Computed values

- bare (10-10) face of beta-Si3N4, N atom (in C6H6N; bonded to H and C, and to Si of the surface) of reacted aniline (split into C6H6N (on Si) and H (on N)), at a coverage of 0.76/nm²: r²SCAN ΔSCF on r²SCAN+rVV10 geometries (remark: its lab check passed, but had no case like this; other products may be lower) N 1s BE (vs. E_vac of the adsorbate-free surface, one-point calibration to experiment) 405.06 eV, ΔE_B(N 1s) relative to the substrate line 1.55 eV, N 1s BE shift from the substrate line (initial-state part only) 0.97 eV, final-state (screening) contribution to the N 1s binding energy shift from the substrate line 0.58 eV